Formula & Symmetry & Case & Functional & Remark & Result \\
\hline
BaAg2SnS3Te & #1 & - & vdW-DF & - & computed band gap 0.64 eV \\
LiIO3 & #173 & (10-10) face, 4.7 Å film & DFT (PBEsol) & - & electron affinity (EA) 1.86 eV \\
V2W & I4/mmm & Ti substituting for V, 1 in 18 & PET-OMat-S (machine-learned potential) & - & substitutional energy 0.32 eV \\
IrCoPbO6 & #149 & Pb(i) (q = 0), 27-atom cell & DFT (PBEsol) & - & N(E) within ~0.4 eV of EF 0.513 states/eV per atom \\
NaBiZr2O6 & #12 & Na(i) (q = 0), 30-atom cell & r²SCAN+D3(BJ)-ATM & - & computed widest gap in the density of states around EF 2.001 eV; computed highest occupied to lowest unoccupied eigenvalue gap 0.942 eV \\
Ta4Ru3RhGa2Al2 & Imm2 & - & SevenNet-l3i5 (machine-learned potential) & - & ω_max(Γ) of the simulation cell 351.1 cm^-1 \\
Nb & Im-3m & Pt substituting for Nb, 1 in 32 & r2SCAN meta-GGA & - & N(E) within ~0.4 eV of EF 1.249 states/eV per atom \\
CuAl2-type AgIn2 & - & Ta(Ag), 1 in 8 & N12 & - & N(E) within ~0.4 eV of EF 0.470 states/eV per atom \\
murdochite-type Mg6MnO8 & - & V(O) (q = 0) (6-fold site), 30-atom cell & TASK & - & net spin magnetisation per cell 5.998 μB; largest on-site spin moment 3.055 μB \\
Sr2Li2CuAgO4 & C2 & - & r2SCAN meta-GGA & - & electron effective mass 1.30 m₀ \\
K3NaCu4S4 & C2/m & - & HSE06 hybrid DFT & - & average nearest-neighbor distance around K (CN = 12) 3.277 Å; average nearest-neighbor distance around Na (CN = 12) 3.179 Å \\
ScIn3S6 & #11 & V(In) (q = 0) (site 2 of 3), 40-atom cell & BEEF-vdW & doubtful & net spin magnetisation per cell 0.331 μB; largest on-site spin moment 0.086 μB \\